DFT results

At the HSE06 ΔSCF on r²SCAN geometries level, an In atom (neighbours O at 2.13, 2.13, 2.18, 2.21 and 2.23 Å; H at 1.86 Å; nearest metal Ga at 3.13 Å; 1.86 Å from the defect) at an O vacancy holding one H (charge -1; as H on metal; the missing O was bonded to 3 In and 1 Ga; nearest metals In at 1.6 Å, In at 1.7 Å, In at 2.5 Å, In at 3.3 Å and In at 3.4 Å) in amorphous 4:1:1 indium-gallium-zinc oxide (remark: not checked against measurements; a learned potential made the glass; it may ionize in a larger cell; metals trap two of the electrons, and in HSE06 such forms are almost never as stable as charge +1; without the cell's charged background, about 0.2 eV higher per unit of positive charge) shows an In 3d BE shift vs. mean In BE of the defect-free film of -0.25 eV.

At the LAK ΔSCF on r²SCAN geometries level, an In atom (neighbours O at 2.10, 2.15, 2.19, 2.38 and 2.56 Å; H at 1.90 Å; nearest metal In at 3.02 Å; 1.9 Å from the defect) at interstitial H (charge -1; as H on metal; nearest metals In at 1.9 Å, In at 2.0 Å, Ga at 3.2 Å, Ga at 3.3 Å and In at 3.3 Å) in amorphous 2:1:1 indium-gallium-zinc oxide (remark: not checked against measurements; a learned potential made the glass; usually not the lowest form at this charge; without the cell's charged background, about 0.2 eV higher per unit of positive charge) shows an In 3d BE shift vs. mean In BE of the defect-free film of 0.28 eV.

According to HSE06 ΔSCF on r²SCAN geometries, an In atom (with a share of the trapped electrons; neighbours O at 2.11, 2.24, 2.30 and 2.32 Å; nearest metal Zn at 2.89 Å; 1.76 Å from the defect) at an O vacancy (charge 0; the missing O was bonded to 1 In, 1 Ga and 1 Zn; nearest metals Ga at 1.7 Å, In at 1.8 Å, Zn at 2.5 Å, Zn at 3.3 Å and Zn at 3.5 Å) in amorphous 1:3:6 indium-gallium-zinc oxide (remark: not checked against measurements; a learned potential made the glass) has an In 3d BE shift vs. mean In BE of the defect-free film of -0.28 eV.

According to r²SCAN ΔSCF, an In atom (with a share of the trapped electrons; neighbours O at 2.13, 2.15 and 2.16 Å; nearest metal Zn at 2.51 Å; 2.85 Å from the defect) at interstitial H (charge -1; as a hydroxyl; nearest metals Ga at 2.4 Å, In at 2.5 Å, Zn at 2.7 Å, In at 2.9 Å and In at 3.0 Å) in low-density amorphous structure of InGaZnO4 at 4.75 grams per cubic centimetre (remark: not checked against measurements; a learned potential made the glass; metals trap two of the electrons, and in HSE06 such forms are almost never as stable as charge +1; without the cell's charged background, about 0.2 eV higher per unit of positive charge) has an In 3d BE shift vs. mean In BE of the defect-free film of -0.59 eV.

At the LAK ΔSCF on r²SCAN geometries level, an In atom (neighbours O at 2.11, 2.14, 2.20 and 2.28 Å; H at 1.80 Å; nearest metal Zn at 3.19 Å; 1.76 Å from the defect) at an O vacancy holding one H (charge +1; as H on metal; the missing O was bonded to 1 In, 1 Ga and 1 Zn; nearest metals In at 1.8 Å, Zn at 2.5 Å, Ga at 2.6 Å, In at 3.2 Å and Zn at 3.4 Å) in amorphous 1:1:4 indium-gallium-zinc oxide (remark: not checked against measurements; a learned potential made the glass; without the cell's charged background, about 0.2 eV higher per unit of positive charge) shows an In 3d BE shift vs. mean In BE of the defect-free film of 0.19 eV.

According to r²SCAN ΔSCF, an In atom (neighbours O at 2.11, 2.12, 2.12, 2.19, 2.30 and 2.33 Å; nearest metal Zn at 3.17 Å) in amorphous 3:1:2 indium-gallium-zinc oxide (non-defective cell, melt-quench realization 3) (remark: not checked against measurements; a learned potential made the glass) has an In 3d BE shift vs. mean In BE of the defect-free film of -0.34 eV.

According to HSE06 ΔSCF on r²SCAN geometries, an In atom (neighbours O at 2.08, 2.09, 2.17, 2.18 and 2.25 Å; nearest metal Zn at 2.92 Å) in a-In-Zn-O (cation ratio In:Zn = 1:5) (non-defective cell, melt-quench realization 1) (remark: not checked against measurements; a learned potential made the glass) has an In 3d BE shift vs. mean In BE of the defect-free film of -0.13 eV.

At the LAK ΔSCF on r²SCAN geometries level, an In atom (with a share of the trapped electrons; neighbours O at 2.11, 2.18, 2.21 and 2.38 Å; nearest metal Ga at 2.76 Å; 3.03 Å from the defect) at interstitial H (charge -1; as a hydroxyl; nearest metals Zn at 2.7 Å, Ga at 2.7 Å, Zn at 2.7 Å, In at 2.8 Å and In at 3.0 Å) in amorphous 4:2:3 indium-gallium-zinc oxide (remark: not checked against measurements; a learned potential made the glass; metals trap two of the electrons, and in HSE06 such forms are almost never as stable as charge +1; includes a lasting rearrangement of the glass; without the cell's charged background, about 0.2 eV higher per unit of positive charge) shows an In 3d BE shift vs. mean In BE of the defect-free film of -0.13 eV.

At the LAK ΔSCF on r²SCAN geometries level, an In atom (with a share of the trapped electrons; neighbours O at 2.10, 2.13, 2.35 and 2.41 Å; nearest metal In at 2.89 Å; 2.85 Å from the defect) at interstitial H (charge -1; as a hydroxyl; nearest metals Zn at 2.3 Å, In at 2.5 Å, Ga at 2.6 Å, In at 2.8 Å and In at 3.4 Å) in amorphous In-Ga-Zn oxide (In:Ga:Zn = 3:2:1) (remark: not checked against measurements; a learned potential made the glass; it may ionize in a larger cell; metals trap two of the electrons, and in HSE06 such forms are almost never as stable as charge +1; without the cell's charged background, about 0.2 eV higher per unit of positive charge) shows an In 3d BE shift vs. mean In BE of the defect-free film of -0.87 eV.

At the HSE06 ΔSCF on r²SCAN geometries level, a random atom in a-In-Ga-O (cation ratio In:Ga = 2:1) (pristine) (remark: not checked against measurements; a learned potential made the glass) shows an In 3d core-level shift (CLS) from the mean In 3d BE of the defect-free film, maximum across 4 sites of -0.01 eV, an In 3d XPS BE shift variability between sites (1 SD, n = 4) of 0.04 eV, an average O 1s binding energy shift of 16 sites with respect to the O average in the defect-free film of 0.20 eV, an O 1s BE shift vs. the defect-free film's O mean (lowest of 16 sites) of -0.69 eV, an O 1s core-level shift (CLS) from the mean O 1s BE of the defect-free film, maximum across 16 sites of 1.05 eV and an O 1s XPS BE shift variability between sites (1 SD, n = 16) of 0.57 eV.

According to HSE06 ΔSCF on r²SCAN geometries, an In atom (neighbours O at 2.08, 2.18, 2.19 and 2.22 Å; H at 1.76 Å; nearest metal In at 3.30 Å; 1.76 Å from the defect) at interstitial H (charge -1; as H on metal; nearest metals In at 1.8 Å, In at 2.0 Å, Ga at 2.8 Å, In at 3.1 Å and Zn at 3.2 Å) in amorphous 2:2:1 indium-gallium-zinc oxide (remark: not checked against measurements; a learned potential made the glass; usually not the lowest form at this charge; without the cell's charged background, about 0.2 eV higher per unit of positive charge) has an In 3d BE shift vs. mean In BE of the defect-free film of 0.01 eV.

At the LAK ΔSCF on r²SCAN geometries level, an In atom (with a share of the trapped electrons; neighbours O at 2.15, 2.18, 2.19, 2.24 and 2.41 Å; nearest metal Ga at 2.73 Å; 1.94 Å from the defect) at an O vacancy (charge 0; the missing O was bonded to 1 In and 2 Ga; nearest metals Ga at 1.2 Å, In at 1.9 Å, Ga at 2.1 Å, Ga at 3.3 Å and Zn at 3.4 Å) in amorphous 2:1:2 indium-gallium-zinc oxide (remark: not checked against measurements; a learned potential made the glass; it may ionize in a larger cell) shows an In 3d BE shift vs. mean In BE of the defect-free film of -0.58 eV.